Task: estimate the DFT (r2SCAN) result for Ge3Sb2S3Te3 (Cm, #8) (biaxially strained by -0.75% in the (100) plane).
Answer: distance from tellurium to the furthest atom in its first coordination sphere 3.360 Å and εzz (z normal to the (100) plane) 0.430 %

Task: estimate the DFT (PBEsol) result for GaAlO3 (R32, #155).
Answer: E_form -2.54 eV atom⁻¹

Task: estimate the DFT (PBE) result for CdHg5S6 (Pm, #6) (biaxially strained by -1.5% in the (001) plane).
Answer: atomic volume 26.3 A^3/atom

Q: What does hybrid DFT (HSE06) give for TiSi2O6 (C2) (+1% biaxial strain in the (100) plane, other dimensions held)?
A: The theoretical energy band gap is 5.99 eV.